At the HISS level, Ag3Hg2In3Te4Se4 (P2) shows a theoretical VBM–CBM gap of 1.01 eV.